DFT results

DFT (r2SCAN) gives an O atom (bonded to 3 In and 1 Zn; to 3 In without the defect; 2.51 Å from the defect) at an O vacancy holding one H (charge -1; as H on metal; the missing O was bonded to 1 In, 1 Ga and 1 Zn; nearest metals Zn at 1.9 Å, Ga at 1.9 Å, In at 2.2 Å, Ga at 3.2 Å and In at 3.7 Å) in amorphous In-Ga-Zn oxide (In:Ga:Zn = 3:2:1) (remark: not checked against measurements; a learned potential made the glass; metals trap two of the electrons, and in HSE06 such forms are almost never as stable as charge +1; without the cell's charged background, about 0.2 eV higher per unit of positive charge; with the core hole its sign may differ) an O 1s binding energy shift in the initial-state approximation, relative to the O mean in the pristine film of -0.31 eV and a ΔEB(O 1s, initial state) with respect to the same site in the defect-free cell of 0.02 eV. DFT (r2SCAN) predicts that an O atom (bonded to 3 In and 1 Zn; 2.77 Å from the defect) at interstitial H (charge -1; as H on metal; nearest metals Zn at 1.9 Å, In at 1.9 Å, In at 2.1 Å, In at 3.1 Å and In at 3.2 Å) in non-crystalline In–Ga–Zn oxide with [In]:[Ga]:[Zn] = 3:1:1 (remark: not checked against measurements; a learned potential made the glass; usually not the lowest form at this charge; includes a lasting rearrangement of the glass; without the cell's charged background, about 0.2 eV higher per unit of positive charge; with the core hole its sign may differ) has an O 1s binding energy shift in the initial-state approximation, relative to the O mean in the pristine film of 0.12 eV and a ΔEB(O 1s, initial state) with respect to the same site in the defect-free cell of 0.16 eV. DFT (r2SCAN) predicts that an O atom (bonded to 1 In and 2 Ga; to 1 In and 1 Ga without the defect; 2.52 Å from the defect) at an O vacancy holding one H (charge -1; as H on metal; the missing O was bonded to 4 Ga; nearest metals Ga at 1.4 Å, Ga at 1.8 Å, Ga at 2.3 Å, Ga at 2.5 Å and Ga at 3.3 Å) in a-InGaO (In:Ga = 1:5) (remark: not checked against measurements; a learned potential made the glass; it may ionize in a larger cell; metals trap two of the electrons, and in HSE06 such forms are almost never as stable as charge +1; without the cell's charged background, about 0.2 eV higher per unit of positive charge; with the core hole its sign may differ) has an O 1s binding energy shift in the initial-state approximation, relative to the O mean in the pristine film of -0.24 eV and a ΔEB(O 1s, initial state) with respect to the same site in the defect-free cell of 0.20 eV. DFT (r2SCAN) gives an O atom (bonded to 1 In, 1 Ga and 1 Zn; 2.66 Å from the defect) at an O vacancy (charge +2; the missing O was bonded to 2 In and 1 Zn; nearest metals In at 2.3 Å, Zn at 2.4 Å, In at 2.6 Å, Zn at 2.9 Å and In at 3.1 Å) in non-crystalline In–Ga–Zn oxide with [In]:[Ga]:[Zn] = 4:1:1 (remark: not checked against measurements; a learned potential made the glass; without the cell's charged background, about 0.2 eV higher per unit of positive charge; with the core hole its sign may differ) an O 1s binding energy shift in the initial-state approximation, relative to the O mean in the pristine film of 0.05 eV and a ΔEB(O 1s, initial state) with respect to the same site in the defect-free cell of 0.12 eV. DFT (r2SCAN) gives an O atom (bonded to 4 In; 2.37 Å from the defect) at interstitial H (charge +1; as a hydroxyl; nearest metals In at 2.5 Å, Ga at 2.6 Å, In at 2.6 Å, Ga at 2.8 Å and In at 2.8 Å) in a-InGaO (In:Ga = 2:1) (remark: not checked against measurements; a learned potential made the glass; without the cell's charged background, about 0.2 eV higher per unit of positive charge; with the core hole its sign may differ) an O 1s binding energy shift in the initial-state approximation, relative to the O mean in the pristine film of 0.12 eV and a ΔEB(O 1s, initial state) with respect to the same site in the defect-free cell of 0.07 eV. DFT (r2SCAN) predicts that an O atom (bonded to 1 In and 2 Ga; 2.85 Å from the defect) (the lower in shift of 2 such) at an O vacancy holding two H (charge +2; as one H on metal and a hydroxyl; the missing O was bonded to 3 Ga; nearest metals Ga at 2.0 Å, Ga at 2.1 Å, Ga at 2.3 Å, Ga at 2.8 Å and Ga at 3.1 Å) in a-InGaO (In:Ga = 1:2) (remark: not checked against measurements; a learned potential made the glass; without the cell's charged background, about 0.2 eV higher per unit of positive charge; with the core hole its sign may differ) has an O 1s binding energy shift in the initial-state approximation, relative to the O mean in the pristine film of -0.83 eV and a ΔEB(O 1s, initial state) with respect to the same site in the defect-free cell of 0.03 eV. DFT (r2SCAN) predicts that an O atom (bonded to 2 Ga and 1 Zn; 3.56 Å from the defect) at an O vacancy (charge 0; the missing O was bonded to 1 In, 1 Ga and 2 Zn; nearest metals In at 1.6 Å, Ga at 1.9 Å, Zn at 2.1 Å, Zn at 2.1 Å and Zn at 3.5 Å) in amorphous In-Ga-Zn oxide (In:Ga:Zn = 1:3:6) (remark: not checked against measurements; a learned potential made the glass; with the core hole its sign may differ) has an O 1s binding energy shift in the initial-state approximation, relative to the O mean in the pristine film of 0.20 eV and a ΔEB(O 1s, initial state) with respect to the same site in the defect-free cell of -0.22 eV. DFT (r2SCAN) gives an O atom (bonded to 3 In; 3.27 Å from the defect) at interstitial H (charge +1; as a hydroxyl; nearest metals Zn at 2.5 Å, In at 2.6 Å, In at 2.6 Å, In at 3.0 Å and Zn at 3.2 Å) in a-InZnO (In:Zn = 5:1) (remark: not checked against measurements; a learned potential made the glass; without the cell's charged background, about 0.2 eV higher per unit of positive charge; with the core hole its sign may differ) an O 1s binding energy shift in the initial-state approximation, relative to the O mean in the pristine film of -0.39 eV and a ΔEB(O 1s, initial state) with respect to the same site in the defect-free cell of 0.10 eV. DFT (r2SCAN) gives an O atom (bonded to 1 In and 2 Ga; 2.81 Å from the defect) at an O vacancy holding two H (charge +2; as one H on metal and a hydroxyl; the missing O was bonded to 2 In and 1 Ga; nearest metals Ga at 1.8 Å, In at 2.1 Å, In at 2.5 Å, Ga at 2.9 Å and Zn at 3.1 Å) in non-crystalline In–Ga–Zn oxide with [In]:[Ga]:[Zn] = 2:3:1 (remark: not checked against measurements; a learned potential made the glass; without the cell's charged background, about 0.2 eV higher per unit of positive charge; with the core hole its sign may differ) an O 1s binding energy shift in the initial-state approximation, relative to the O mean in the pristine film of 0.90 eV and a ΔEB(O 1s, initial state) with respect to the same site in the defect-free cell of 0.39 eV. DFT (r2SCAN) predicts that an O atom (bonded to 2 In, 1 Ga and 1 Zn; 2.89 Å from the defect) at interstitial H (charge -1; as H on metal; nearest metals Zn at 1.6 Å, In at 1.9 Å, Zn at 2.5 Å, Ga at 3.5 Å and Ga at 3.5 Å) in amorphous InGaZnO4 (remark: not checked against measurements; a learned potential made the glass; usually not the lowest form at this charge; without the cell's charged background, about 0.2 eV higher per unit of positive charge; with the core hole its sign may differ) has an O 1s binding energy shift in the initial-state approximation, relative to the O mean in the pristine film of 0.49 eV and a ΔEB(O 1s, initial state) with respect to the same site in the defect-free cell of 0.05 eV. DFT (r2SCAN) predicts that an O atom (bonded to 1 Ga and 2 Zn; 3.44 Å from the defect) at interstitial H (charge -1; as H on metal; nearest metals Zn at 1.6 Å, Zn at 1.6 Å, Ga at 2.7 Å, Ga at 3.0 Å and Ga at 3.4 Å) in a-GaZnO (Ga:Zn = 1:1) (remark: not checked against measurements; a learned potential made the glass; usually not the lowest form at this charge; includes a lasting rearrangement of the glass; without the cell's charged background, about 0.2 eV higher per unit of positive charge; with the core hole its sign may differ) has an O 1s binding energy shift in the initial-state approximation, relative to the O mean in the pristine film of -0.21 eV and a ΔEB(O 1s, initial state) with respect to the same site in the defect-free cell of 0.07 eV. DFT (r2SCAN) predicts that an O atom (bonded to 3 In and 1 Zn; 3.79 Å from the defect) at an O vacancy holding one H (charge +1; as H on metal; the missing O was bonded to 1 In and 3 Zn; nearest metals Zn at 1.9 Å, Zn at 2.3 Å, Zn at 2.5 Å, In at 2.8 Å and Zn at 3.8 Å) in non-crystalline In–Ga–Zn oxide with [In]:[Ga]:[Zn] = 2:1:2 (remark: not checked against measurements; a learned potential made the glass; without the cell's charged background, about 0.2 eV higher per unit of positive charge; with the core hole its sign may differ) has an O 1s binding energy shift in the initial-state approximation, relative to the O mean in the pristine film of -0.13 eV and a ΔEB(O 1s, initial state) with respect to the same site in the defect-free cell of -0.27 eV.